| Crystal | Space group | Case | Functional | Remark | Result |
|---|---|---|---|---|---|
| antiperovskite Y₃TlC | - | - | DFT-PBEsol | - | mass per unit volume 6.986 g/cc; average nearest-neighbour interatomic distance 2.632 Å; a-axis lattice constant 4.861 Å; average distance from the Y site to its 2 nearest neighbors 2.430 Å |
| TaAlRu4 | F-43m | - | DFT-PBEsol | - | K_0 262 GPa |
| AsTe₂ | C2/m | +4.5% [001]/[010] shear strain | DFT-PBEsol | without LO-TO splitting | highest phonon wavenumber at q = 0 (without LO–TO splitting) 192 cm-1 |
| CaCu₂Al₃ | P6/mmm | - | PET-OMAD-S (machine-learned potential) | - | elastic constant C44 58.82 GPa; VRH Poisson's ratio 0.224; longitudinal sound speed in the polycrystalline material 6.102 km/s; shear sound speed (polycrystalline) 3.637 km/s; θ_D from elastic constants 468.6 K |
| ordered PbHf₀.₅Zr₀.₅O₃ | P1 | at 6 GPa | HISS | without LO-TO splitting | highest phonon wavenumber at q = 0 (without LO–TO splitting) 842 cm-1 |
| In₂GaP₃ | P3m1 | - | PBEsol+D3(BJ) | - | calculated min. direct gap 0.666 eV |
| Mg3ZnSTe3 | R3m | - | PET-OMAD-S (machine-learned potential) | - | formation energy -0.82 eV atom⁻¹ |
| Cd₄Co | I4/m | - | PET-OMat-S (machine-learned potential) | without LO-TO splitting | highest phonon wavenumber at q = 0 (without LO–TO splitting) 188 cm-1 |
| MoMnIrNi | Pmmm | - | DFT (r2SCAN) | doubtful; without LO-TO splitting | highest phonon wavenumber at q = 0 (without LO–TO splitting) 247 cm-1 |
| TaCuAl | I4mm | - | hybrid DFT (HSE06) | - | near-Fermi-level density of states (DOS, window half-width ≈ 0.2 eV) 0.306 states/eV per atom; mean Fermi speed 6.750 10⁵ m/s |
| VGa | Cmcm | - | HSE12 | - | lowest Γ-point phonon frequency excluding acoustic modes (imaginary reported as negative) -100.5 cm-1 |
| thallium metaniobate (TlNbO₃) | R3m | - | hybrid DFT (HSE06) | - | calculated E_gap 2.60 eV |
| BaGa₂As₂O₇ | R32 | - | DFT-PBEsol | - | average electron effective mass 1.76 m_e |
| Y₄Te₃S₄ | C2/m | - | DFT (r2SCAN) | - | lowest Γ-point phonon frequency excluding acoustic modes (imaginary reported as negative) 14.22 cm-1; ⟨ε_∞⟩ 7.440; n_avg (long-wavelength limit, mean over directions) 2.728 |
| CsScGeBr6 | P312 | - | AM05 | doubtful | directionally averaged hole effective mass (harmonic mean) 5.832 m_e |
| ordered Mg₀.₅Zn₀.₅S₀.₅Se₀.₅ | P4̄m2 | - | DFT-PBEsol | - | formation energy -1.01 eV atom⁻¹ |